Computed values

## Ba2Au3Ga4Ge in P-4m2
r²SCAN results
width of hyperbolic range: 0.00 eV
mean interband ε2 from 800 to 2500 nm: 46

## GaZnSc₂ in P4/mmm
r²SCAN results
nearest neighbours (Sc–Zn): 2.88 Å
nearest neighbours (Sc–Ga): 2.90 Å

## ZnPd₃Sr₂ in P6₃/mmc
r²SCAN results
unscreened plasma energy of free electrons: 3.38 eV
least unscreened plasma energy over polarisations: 3.29 eV
lowest plasmon: 7.59 eV
plasmonic quality −ε1/ε2 at 633 nm: 0.23
sunlight absorbed by an opaque piece: 42 %
daylight through a 10 nm film: 32 %

## C₁₀H₁₀AgBF₄N₄S in P2₁2₁2
r2SCAN+rVV10 results
hole density of states mass: 12 m_e
effective density of valence states at 300 K: 1.1e+21 per cm³
distance to the next valence band: 0.00 eV

## Ge(PO4)F in Pnma
r²SCAN results
electron mass (along b): 0.37 m_e
electron mass (along a): 0.57 m_e
electron mass (along c): 0.69 m_e

## WF₅ (tungsten(V) fluoride) in C2/c
r2SCAN+U+rVV10 results
elastic constant (C46): -3.3 GPa

## PdIr₃Fe₄ in Pmmm
r²SCAN results
states at Fermi level with spin-orbit coupling: 0.48 per eV per atom

## PdNiYGe₂ in I4̄m2
r²SCAN results
remark: metallic, and in good metals electrons carry most of the heat
bulk over shear modulus: 2.80
longitudinal sound speed: 4.89 km/s
transverse sound speed: 2.40 km/s
mean sound speed: 2.70 km/s
Debye temperature: 312 K
minimum lattice thermal conductivity: 0.81 W/(m K)